formula & symmetry & case & method & remark & result \\
\hline
surface reaction cyclo[CH(O)CH2CHCHCHCH2CH2CH](ads) → cyclo[CH2CH2CHCHCH2CHCHCH](ads) + O(ads) on Cu(111) & - & - & RPBE//rev-vdW-DF2 & not checked against measurements & energy of reaction with all species adsorbed separately -0.63 eV \\
bare TiN(100) & - & reaction Ru(EtCp)2 → C14H17Ru* + H* (by C-H scission, on the surface's metal atoms; Ru(EtCp)2 = bis(ethylcyclopentadienyl)ruthenium) at a full inhibitor layer of butyltrihydroxysilane (bound by Si(nBu)(OH)3 → SiC4H11O3* + ½ H2; 5.6 per nm²), 1.78 nm² cell & r2SCAN+rVV10 & not checked against measurements; a surface atom is drawn up, over an unknown barrier; from a constrained structure, not a true saddle; its electronic state is in doubt & barrier height measured from the adsorbed state 8.97 eV \\
amorphous SiO2 with 4.1 OH/nm² & - & reaction O-H* + Ru(tmm)(CO)3 → O-Ru(CO)3(tmm·H)* (Ru(tmm)(CO)3 = tricarbonyl(trimethylenemethane)ruthenium) at a full inhibitor layer of (3-aminopropyl)triethoxysilane (bound by APTES + H* → SiC7H18NO2* + C2H6O; 1.4 per nm²), less one molecule per cell,, supercell area of 1.45 nm² & rev-vdW-DF2//r2SCAN+rVV10 & not checked against measurements; from a constrained structure, not a true saddle; one patch of a glass that a learned potential made; the slab has a lower form & ΔE‡ relative to the separated reactants 0.69 eV; barrier height measured from the adsorbed state 1.39 eV; shift of the transition-state energy by the inhibitor, inhibited less uninhibited surface, each at its best site 0.45 eV \\
[Cu(C3H10N2)(H2O)3]²⁺ complex in water & - & square pyramidal, doublet, ligand bound by 2 amine N; ligand, in any protonation state: 1,3-diaminopropane & B3LYP-D4/C-PCM with no outer waters & a structure keeps a stray imaginary mode & bond length r(O-H) at the H bearing the most positive charge 0.972 Å; ZPE 573.7 kJ/mol; CN(Cu) 5 \\
gaseous Ta(NtBu)Cl⁺ & - & doublet, cation of: (tert-butylimido)chlorotantalum & ωB97X-D3(BJ) & - & net atomic charge of tantalum in the Hirshfeld scheme 0.97 e; Hirshfeld charge of the tert-butylimido group 0.04 e; net atomic charge of chlorine in the Hirshfeld scheme -0.01 e; net Hirshfeld spin population at the Ta site 1.02; Hirshfeld spin population of the tert-butylimido group -0.03; net Hirshfeld spin population at the Cl site 0.01 \\
H–Sc pair (neutral atoms, isolated) & - & pair energy minus the sum of the isolated-atom energies, lowest state found & scalar-relativistic CCSD(T) & not checked against measurements & E_int at R = 0.6 Å 39.52 eV; E_int at R = 0.7 Å 23.52 eV; E_int at R = 0.8 Å 14.40 eV; E_int at R = 0.9 Å 8.781 eV; E_int at R = 1 Å 5.076 eV; E_int at R = 1.1 Å 2.523 eV \\
gas-phase reaction SiI4 + NH3 → SiI3(NH2) + HI & - & - & PBE0-D3(BJ) & - & 298 K reaction enthalpy 17.1 kJ/mol; molar reaction entropy Δ_rS_m at 298 K and 1 bar 25 J/(mol K) \\
pristine Ru(0001) & - & N atom (bonded to O, and to 3 Ru of the surface) of intact adsorbed NO, surface coverage 0.99 nm⁻² & r2SCAN on r2SCAN+rVV10 geometries & - & ground-state Bader charge of N -0.19 e; Bader charge on N in the core-hole state, including the charge of the hole -0.50 e; Bader electron gain ΔN of the adsorbate in response to core ionization (overestimates the transferred charge) 1.06 \\
H at an interstitial site in low-density amorphous InGaZnO4, ρ = 5.24 g cm⁻³ & - & Δμ = 0 relative to ½H2, E_F = CBM, sample 4 with 168 atoms & HISS & a learned potential made the glass; not checked against measurements & lowest defect formation energy over all sites, charge state +1 -0.68 eV; formation energy E_f at the most favorable site for charge -1, with the -1 state restricted to the hydride 0.06 eV; formation energy of the charge -1 defect at its most stable site as an OH group with two electrons trapped alongside -0.62 eV \\
H/Si(100)-(2×1) (1 ML, one H per dimer atom) & - & surface Si atom (bonded to 2 H and 2 Si; 0.1 Å above the adsorbate-free surface's top heavy atom) beside reacted SF6 (split into F4S (with no bond to the surface) and 2 × F (on Si)), surface coverage 0.85 nm⁻² & r2SCAN+rVV10 & other products may be lower & distance from Si to its nearest bonded H neighbour 1.48 Å; max. Si-H bond distance 1.49 Å; Si–Si bond length 2.35 Å \\
a-Al2O3 surface, F surface density 7.2 nm⁻² & - & reaction Al* + 3 F* + Al(CH3)3(g) → Al vacancy + AlF2(CH3)(g) + AlF(CH3)2(g) at a top Al atom (originally bonded to 2 O and 2 F), cell area 1.11 nm² & RPBE//r2SCAN+rVV10 & r2SCAN+rVV10 missed its lab check on which materials etch; one patch of a glass that a learned potential made; the surface is metastable, as it has a lower form & overall reaction energy, normalised to the number of atoms removed 1.32 eV \\
hydroxylated monoclinic ZrO2(-111), with 4.5 bridging OH per nm² & - & reaction O-H* + Hf(NMe2)4 → O-Hf(NMe2)3* + HNMe2 (Hf(NMe2)4 = tetrakis(dimethylamido)hafnium) at a full inhibitor layer of bis(dimethylamino)dimethylsilane (bound by SiMe2(NMe2)2 + H* → SiC4H12N* + C2H7N; 2.3 per nm²), less one molecule per cell,, 1.33 nm² cell & HSE06-D3(BJ)//r2SCAN+rVV10 & not checked against measurements & ΔE‡ relative to the separated reactants -1.63 eV; barrier height measured from the adsorbed state 0.47 eV; shift of the transition-state energy by the inhibitor, inhibited less uninhibited surface, each at its best site 1.07 eV; reaction energy to the adsorbed products, relative to the separated reactants -2.22 eV; ΔE_r for non-interacting reactants going to non-interacting products -2.80 eV \\
H_i in a-In-Ga-Zn-O (In:Ga:Zn = 1:2:1) & - & 171-atom supercell, sample 6 & HSE06 + transition-state theory with r2SCAN prefactors & a learned potential made the glass; the activation energy is too high, to judge by measurements & log10 of the effective defect diffusivity in cm²/s at 300 °C, Fermi level at the conduction band minimum, including trapping at charge -1 -12.3; log10 of the effective defect diffusivity in cm²/s at 400 °C, Fermi level at the conduction band minimum, including trapping at charge -1 -10.7 \\
layered hexagonal GaN co-doped with 8.33 cat% Ca and 4.17 cat% Ta, held flat & - & stress-free, Ga42Ca4Ta2N48 SQS supercell, one configuration & r2SCAN+rVV10 & - & volume per cation site 23.06 Å³; ratio of lattice constants c/a 1.385 \\
cubic indium monoarsenide & F-43m & substitutional Bi on the As site & r2SCAN+rVV10 with HSE06 band edges & this method missed its lab check & stable dopant charge state q (the only one) 0.00 e \\
amorphous HfO2 with 6.7 OH/nm² & - & reaction O-H* + Ru(tmm)(CO)3 → O-Ru(CO)3(tmm·H)* (Ru(tmm)(CO)3 = tricarbonyl(trimethylenemethane)ruthenium) at a full inhibitor layer of 3-hexyne (bound by hexyne + H* → C6H11*; 2.5 per nm²), less one molecule per cell,, supercell area of 1.19 nm² & rev-vdW-DF2//r2SCAN+rVV10 & not checked against measurements; from a constrained structure, not a true saddle; one patch of a glass that a learned potential made; the true top may be higher & ΔE‡ relative to the separated reactants 0.71 eV; barrier height measured from the adsorbed state 1.40 eV; shift of the transition-state energy by the inhibitor, inhibited less uninhibited surface, each at its best site 0.18 eV \\